First-principles data

RuNiAl2 (P4/mmm); PBEsol; average DOS within approximately ±0.4 eV of the Fermi level 0.283 states/eV per atom
tetragonal Sc₃HfZn₄ (P4/mmm, no. 123), neutral Sc_{Hf}, supercell size: 32 atoms; r2SCAN; average outward breathing displacement of the defect's nearest neighbours 0.009 Å; largest host-atom relaxation distance 0.021 Å